DFT results

[LAK on r2SCAN geometries] amorphous-phase InGaZnO4, H atom (neighbours Zn at 1.78 Å (which has 4 O), Ga at 1.80 Å (4 O), In at 2.08 Å (5 O); nearest O at 2.41 and 2.43 Å) at interstitial H (charge -1; as H on metal; nearest metals Zn at 1.8 Å, Ga at 1.8 Å, In at 2.1 Å, In at 2.7 Å and Zn at 3.1 Å) (remark: such values missed their lab check, which had only other elements; a learned potential made the glass; usually not the lowest form at this charge): C_Q (e²qQ/h) of ²H = 0.046 MHz, ηQ = 0.76
[ωB97M-V//PBE0-D3(BJ)] the gas-phase reaction Pt(EtCp)Me3 → Pt(EtCp)Me2 + Me (remark: not checked against measurements): bond strength as the dissociation enthalpy at T = 298 K = 216.3 kJ/mol, reaction Gibbs free energy at 298 K and 1 bar = 163 kJ/mol, reaction Gibbs free energy at 500 K and 1 bar = 128 kJ/mol, reaction Gibbs free energy at 700 K and 1 bar = 93 kJ/mol
[DFT (r2SCAN)] Hf (P6_3/mmc, hexagonal), oxygen interstitial, most favorable position, O 6-fold coordinated by Hf, with respect to O in gaseous O2 (remark: this method missed its lab check on heats of solution): solution energy E_sol excluding zero-point energy = -6.00 eV, E_sol (with ZPE) = -5.97 eV
[CCSD(T)//ωB97X-D3(BJ)] the gas-phase dissociative ionization e⁻ + Sr(O2CH) → Sr + O2CH⁺ (rearranged) + 2 e⁻ (remark: not checked against measurements): reaction threshold energy from thermochemistry at 0 K = 12.21 eV
[RPBE//r2SCAN+rVV10] H-capped Si0.5Ge0.5(100)-(2×1) (one H per dimer atom) after uptake of 2.4 HF per nm², surface area of 1.23 nm² per cell (remark: a rebuilt layer, which a real surface needn't reach; one random arrangement of the alloy; r2SCAN+rVV10 missed its lab check on level shifts): ΔE_vac vs. the unmodified surface (referenced to the potential deep in the slab) = 0.40 eV
[r2SCAN-D4//ωB97X-D3(BJ)] gas-phase dissociation RuCp(dmpd) → Ru(dmpd) + Cp, dmpd: 2,4-dimethylpentadienyl (remark: not checked against measurements): dissociation energy at 0 K = 5.21 eV
[hybrid DFT (HSE06)] polar o-HfO2 with 6.25% of the cations replaced by Lu and 1.56% of the O sites left vacant as compensation, unstressed, one Hf30Lu2O63 special quasi-random structure, single-domain, long axis labelled 1, positive 3 along the polarization relative to the fluorite parent phase (remark: not checked against measurements): C11 = 365 GPa, C22 = 406 GPa, C33 = 405 GPa, C23 = 131 GPa, C13 = 107 GPa, C12 = 142 GPa
[ωB97M-V//ωB97X-D3(BJ)] gas-phase reaction Hf(MeCp)2(CH3)2 + B(OH)(OSiH3)2 → Hf(OB(OSiH3)2)(MeCp)2(CH3) + CH4, second reactant: a molecular model of boron's hydroxyl; surface modeled: silica (remark: not checked against measurements): Δ‡H at 298 K (singlet PES, referenced to separated reactants) = 20.7 kJ/mol
[PBEsol (partly with r2SCAN force constants) + T-matrix and Boltzmann transport] zinc-blende BP, antimony dopant on a boron site, with 1 × 10²⁰ cm⁻³ of charge-neutral defects (remark: the same calculation in r2SCAN missed its lab check; rough, as its electronic state depends on the k-points): κL (300 K, defect mass perturbation only) = 138 W m⁻¹ K⁻¹, lattice thermal conductivity κL at 300 K including only the force-constant perturbation of the defect = 167 W m⁻¹ K⁻¹
[rev-vdW-DF2//r2SCAN+rVV10] Ru(0001) (clean surface), HfCl4 adsorbed on a full inhibitor layer of butylamine (bound by BuNH2 → C4H10N* + ½ H2; 2.5 per nm²), A = 1.57 nm² per cell (remark: not checked against measurements): molecular adsorption energy (negative if bound) = -0.81 eV
[RPBE//rev-vdW-DF2] the reaction WOCl4* + SiCl3* → WOCl3* + SiCl4* on Si-terminated tetragonal WSi2(112) (remark: this method puts whole depositions too far uphill; the surface itself rearranges): reaction energy with each species adsorbed separately = 0.38 eV
[r2SCAN on HSE06 geometries] bixbyite In2O3 (Ia-3, cubic), pair made of a fluorine interstitial and a germanium dopant on an indium site, charge +1, spin 1/2, on the In site with 6 O at a mean 2.18 Å, about C1 symmetry, nucleus: In with 6 O at 2.12 to 2.28 Å, 3.55 Å from the atom with the most spin (remark: a lower, rearranged state exists): quadrupolar coupling constant CQ of ¹¹⁵In = 138 MHz, integrated spin magnetization in the atom's Voronoi volume = -0.002 electrons